First-principles data

Task: estimate the r2SCAN on HSE06 geometries result for a Zr-for-Hf substitution (Zr(Hf)) in HfO2 [Pca21, #29] (charge -1, spin 1/2, about C1 symmetry, nucleus: Hf with 7 O at 2.06 to 2.22 Å, 3.51 Å from the atom with the most spin) (remark: hardly checked against measurements for such a metal; the electron may be partly the host's own; the isotropic part lacks core polarization).
Answer: ¹⁷⁷Hf Fermi contact hyperfine interaction 23.2 MHz and ¹⁷⁷Hf anisotropic hyperfine parameter b (A∥ = a + 2b) -0.74 MHz